Computed values

- Bi2In2Ga2Se9 (C2/m): PET-OMat-S+D3(BJ) (machine-learned potential) bulk modulus 38 GPa
- Y2RuCo (Fm-3m): PBEsol bulk modulus 114 GPa
- Zr4TiZn5 (P4/mmm): PBEsol bulk modulus 119 GPa
- Lu8CNO6 (Fm-3m): PBEsol bulk modulus 166 GPa
- Ti4InGa (C2/m): SevenNet-0 (machine-learned potential) (remark: doubtful: it relaxed to a cell whose proportions differ from the given one's by over 8%) bulk modulus 103 GPa
- La8Te3S9 (C2): PET-OMat-S+D3(BJ) (machine-learned potential) bulk modulus 38 GPa
- Zr2TeSe (Pmc21): HSE06 bulk modulus 98 GPa
- FePt4 (I4/m): r2SCAN bulk modulus 246 GPa
- NbRuNiAl (F-43m): SG4 bulk modulus 218 GPa
- Ni5Pd3Au6Al2 (C2): PET-OMat-S (machine-learned potential) bulk modulus 157 GPa
- V2OH4 (C2/m): PBEsol bulk modulus 154 GPa
- La4AsPTe2 (Pmm2): HSE03 bulk modulus 64 GPa
- Ga2Al5P5As2 (Cm): PET-OMat-S (machine-learned potential) bulk modulus 76 GPa
- CdHgZn3Te5 (Cm): PBEsol bulk modulus 46 GPa
- BaSrLa8Mg2 (I4/mmm): SevenNet-l3i5 (machine-learned potential) bulk modulus 25 GPa
- GdLuTi4Ir4 (Cmmm): r2SCAN bulk modulus 157 GPa